Calculated properties

GGA-PBEsol gives Ba4C2CuLiO10 [I-42m] (remark: without LO-TO splitting) a top optical phonon of 1443 cm⁻¹. HSE gives P3Sc4Se [Pm-3m] (fixed Sc4As3Se cell) a calculated band gap of 0.00 eV. DD-r2SCANH gives ceria (CeO2) [Fm-3m] ((111) biaxial strain, ε = +0.5%) a calculated band gap of 3.27 eV. When unstrained CeO2 (Fm-3m) is measured, the band gap is 3.2 eV (bulk). HSE gives CaCo2P2 [I4/mmm] a net moment of 0.34 μB per atom.